Simulation summary

Within r2SCAN meta-GGA, Ta3Ge in I-4 (at 600 K) is found to have a wavenumber below which modes carry 50% of the heat in a polycrystal with 100 nm grains of 52 1/cm and a wavenumber below which modes carry 90% of the heat in a polycrystal with 100 nm grains of 105 1/cm.
perovskite KZnF3 in Pm-3m, cubic (temperature: 300 K) was studied in r2SCAN meta-GGA, where its wavenumber below which modes carry 50% of the heat in a polycrystal with 100 nm grains equals 104 1/cm and its wavenumber below which modes carry 90% of the heat in a polycrystal with 100 nm grains equals 271 1/cm.
Within r2SCAN+U, Ho2NiB4O10 in P21/c, monoclinic (temperature: 600 K) is found to have a wavenumber below which modes carry 50% of the heat in a polycrystal with 100 nm grains of 86 1/cm and a wavenumber below which modes carry 90% of the heat in a polycrystal with 100 nm grains of 680 1/cm.
AgZn2AlS4 in I-42m, tetragonal (temperature: 300 K) was studied in r2SCAN meta-GGA, where its wavenumber below which modes carry 50% of the heat in a polycrystal with 100 nm grains equals 61 1/cm and its wavenumber below which modes carry 90% of the heat in a polycrystal with 100 nm grains equals 128 1/cm.
Within r2SCAN+U, Ca2Mo3O8 in P63mc (at 300 K) is found to have a wavenumber below which modes carry 50% of the heat in a polycrystal with 100 nm grains of 73 1/cm and a wavenumber below which modes carry 90% of the heat in a polycrystal with 100 nm grains of 218 1/cm.
NiRuSe4 in P21/c, monoclinic (temperature: 300 K) was studied in r2SCAN meta-GGA, where its wavenumber below which modes carry 50% of the heat in a polycrystal with 100 nm grains equals 95 1/cm and its wavenumber below which modes carry 90% of the heat in a polycrystal with 100 nm grains equals 158 1/cm.
Within r2SCAN+U, NiMn2O6 in P-31m (at 300 K) is found to have a wavenumber below which modes carry 50% of the heat in a polycrystal with 100 nm grains of 134 1/cm and a wavenumber below which modes carry 90% of the heat in a polycrystal with 100 nm grains of 274 1/cm.
monoclinic BiCrO3 (temperature: 600 K) was studied in r2SCAN+U, where its wavenumber below which modes carry 50% of the heat in a polycrystal with 100 nm grains equals 59 1/cm and its wavenumber below which modes carry 90% of the heat in a polycrystal with 100 nm grains equals 304 1/cm.
Within r2SCAN+U+rVV10, FeI2 in C2/m (at 300 K) is found to have a wavenumber below which modes carry 50% of the heat in a polycrystal with 100 nm grains of 47 1/cm and a wavenumber below which modes carry 90% of the heat in a polycrystal with 100 nm grains of 84 1/cm.
Within r2SCAN+rVV10, YAgTeSe in P21 (at 300 K) is found to have a wavenumber below which modes carry 50% of the heat in a polycrystal with 100 nm grains of 34 1/cm and a wavenumber below which modes carry 90% of the heat in a polycrystal with 100 nm grains of 144 1/cm.
AgCuHgGeSe4 in I-4 (at 300 K) was studied in r2SCAN+rVV10, where its wavenumber below which modes carry 50% of the heat in a polycrystal with 100 nm grains equals 32 1/cm and its wavenumber below which modes carry 90% of the heat in a polycrystal with 100 nm grains equals 97 1/cm.
MgCoFe4O8 in R3m, rhombohedral (temperature: 600 K) was studied in r2SCAN+U, where its wavenumber below which modes carry 50% of the heat in a polycrystal with 100 nm grains equals 91 1/cm and its wavenumber below which modes carry 90% of the heat in a polycrystal with 100 nm grains equals 243 1/cm.
LiSmP4O12 in C2/c, monoclinic (temperature: 600 K) was studied in r2SCAN meta-GGA, where its wavenumber below which modes carry 50% of the heat in a polycrystal with 100 nm grains equals 61 1/cm and its wavenumber below which modes carry 90% of the heat in a polycrystal with 100 nm grains equals 550 1/cm.
Within r2SCAN meta-GGA, MnCrVS4 in Cm, monoclinic (temperature: 300 K) is found to have a wavenumber below which modes carry 50% of the heat in a polycrystal with 100 nm grains of 79 1/cm and a wavenumber below which modes carry 90% of the heat in a polycrystal with 100 nm grains of 165 1/cm.
KCr3S5 in C2/m, monoclinic (temperature: 300 K) was studied in r2SCAN meta-GGA, where its wavenumber below which modes carry 50% of the heat in a polycrystal with 100 nm grains equals 106 1/cm and its wavenumber below which modes carry 90% of the heat in a polycrystal with 100 nm grains equals 196 1/cm.
CaV(BO3)2 in P-1, triclinic (temperature: 300 K) was studied in r2SCAN+U, where its wavenumber below which modes carry 50% of the heat in a polycrystal with 100 nm grains equals 120 1/cm and its wavenumber below which modes carry 90% of the heat in a polycrystal with 100 nm grains equals 279 1/cm.
Within r2SCAN meta-GGA, NaBa3PaO6 in R-3c, rhombohedral (temperature: 300 K) is found to have a wavenumber below which modes carry 50% of the heat in a polycrystal with 100 nm grains of 50 1/cm and a wavenumber below which modes carry 90% of the heat in a polycrystal with 100 nm grains of 393 1/cm.
Within r2SCAN meta-GGA, CaB6O10 in P21/c, monoclinic (temperature: 300 K) is found to have a wavenumber below which modes carry 50% of the heat in a polycrystal with 100 nm grains of 74 1/cm and a wavenumber below which modes carry 90% of the heat in a polycrystal with 100 nm grains of 576 1/cm.
Dy3BeCrS7 in P63 (at 600 K) was studied in r2SCAN meta-GGA, where its wavenumber below which modes carry 50% of the heat in a polycrystal with 100 nm grains equals 45 1/cm and its wavenumber below which modes carry 90% of the heat in a polycrystal with 100 nm grains equals 181 1/cm.
Within r2SCAN meta-GGA, Y3AgO6 in P-1 (at 600 K) is found to have a wavenumber below which modes carry 50% of the heat in a polycrystal with 100 nm grains of 86 1/cm and a wavenumber below which modes carry 90% of the heat in a polycrystal with 100 nm grains of 288 1/cm.
Within r2SCAN meta-GGA, CaGe(PO4)2 in C2/c, monoclinic (temperature: 600 K) is found to have a wavenumber below which modes carry 50% of the heat in a polycrystal with 100 nm grains of 93 1/cm and a wavenumber below which modes carry 90% of the heat in a polycrystal with 100 nm grains of 437 1/cm.
Within r2SCAN+rVV10, TiGeTe6 in C2/m, monoclinic (temperature: 300 K) is found to have a wavenumber below which modes carry 50% of the heat in a polycrystal with 100 nm grains of 42 1/cm and a wavenumber below which modes carry 90% of the heat in a polycrystal with 100 nm grains of 95 1/cm.
Within r2SCAN meta-GGA, AgTaTeO6 in P-31c, trigonal (temperature: 600 K) is found to have a wavenumber below which modes carry 50% of the heat in a polycrystal with 100 nm grains of 70 1/cm and a wavenumber below which modes carry 90% of the heat in a polycrystal with 100 nm grains of 273 1/cm.
Within r2SCAN+U, CaBi2MnO6 in R3, rhombohedral (temperature: 300 K) is found to have a wavenumber below which modes carry 50% of the heat in a polycrystal with 100 nm grains of 49 1/cm and a wavenumber below which modes carry 90% of the heat in a polycrystal with 100 nm grains of 234 1/cm.
Within r2SCAN meta-GGA, Ca6SeS5 in C2/m, monoclinic (temperature: 300 K) is found to have a wavenumber below which modes carry 50% of the heat in a polycrystal with 100 nm grains of 107 1/cm and a wavenumber below which modes carry 90% of the heat in a polycrystal with 100 nm grains of 212 1/cm.
LiZnN in F-43m, cubic (temperature: 300 K) was studied in r2SCAN meta-GGA, where its wavenumber below which modes carry 50% of the heat in a polycrystal with 100 nm grains equals 134 1/cm and its wavenumber below which modes carry 90% of the heat in a polycrystal with 100 nm grains equals 214 1/cm.
Li2Si3O7 in Pbcm (at 600 K) was studied in r2SCAN meta-GGA, where its wavenumber below which modes carry 50% of the heat in a polycrystal with 100 nm grains equals 147 1/cm and its wavenumber below which modes carry 90% of the heat in a polycrystal with 100 nm grains equals 591 1/cm.
Within r2SCAN meta-GGA, Y3CuSiSe7 in P63, hexagonal (temperature: 600 K) is found to have a wavenumber below which modes carry 50% of the heat in a polycrystal with 100 nm grains of 38 1/cm and a wavenumber below which modes carry 90% of the heat in a polycrystal with 100 nm grains of 123 1/cm.
BaH2SiP4O14 in P-1, triclinic (temperature: 300 K) was studied in r2SCAN meta-GGA, where its wavenumber below which modes carry 50% of the heat in a polycrystal with 100 nm grains equals 97 1/cm and its wavenumber below which modes carry 90% of the heat in a polycrystal with 100 nm grains equals 478 1/cm.
vacancy-ordered double perovskite Cs2PtI6 (temperature: 300 K) was studied in r2SCAN+rVV10, where its wavenumber below which modes carry 50% of the heat in a polycrystal with 100 nm grains equals 21 1/cm and its wavenumber below which modes carry 90% of the heat in a polycrystal with 100 nm grains equals 54 1/cm.
Within r2SCAN+rVV10, Ca8Bi3Sb3 in C2, monoclinic (temperature: 600 K) is found to have a wavenumber below which modes carry 50% of the heat in a polycrystal with 100 nm grains of 32 1/cm and a wavenumber below which modes carry 90% of the heat in a polycrystal with 100 nm grains of 76 1/cm.
Within r2SCAN+rVV10, Y4Te2SeS4 in C2/m (at 300 K) is found to have a wavenumber below which modes carry 50% of the heat in a polycrystal with 100 nm grains of 65 1/cm and a wavenumber below which modes carry 90% of the heat in a polycrystal with 100 nm grains of 255 1/cm.